DFT-r2SCAN gives tetragonal Sc4Ru3Au [No. 123] a free-carrier plasma frequency of 4.37 eV, an rms Fermi velocity ⟨v_F²⟩^(1/2) of 5.67 ×10⁵ m/s, a bulk resistivity × electron mean free path of 15.7 ×10⁻¹⁶ Ω m², a smallest principal plasma frequency of 4.20 eV, a maximum plasma frequency of 4.69 eV and a ρλ along the most favorable axis of 14.2 ×10⁻¹⁶ Ω m².
DFT-r2SCAN gives tetragonal Ca2AgAl7 [No. 99] a free-carrier plasma frequency of 4.22 eV, an rms Fermi velocity ⟨v_F²⟩^(1/2) of 8.23 ×10⁵ m/s, a bulk resistivity × electron mean free path of 24.4 ×10⁻¹⁶ Ω m², a smallest principal plasma frequency of 1.30 eV, a maximum plasma frequency of 5.08 eV and a ρλ along the most favorable axis of 17.0 ×10⁻¹⁶ Ω m².